Calculated properties

rev-vdW-DF2 gives the band of the wag of SiH2 bonded to Cl and O (one mode per cell) at the reacting site after the step O-SiMe3* + SiH2Cl2 → O-SiH2Cl* + SiMe3Cl (earlier: SiMe3(NMe2) binds at O-H and loses NMe2 as HNMe2) on α-cristobalite SiO2(101) surface with 4.9 single silanol groups per nm² (1.6 nm² per periodic cell) (remark: such values missed their lab check in r2SCAN+rVV10; the product may have lower forms) a harmonic wavenumber of 862 cm-1.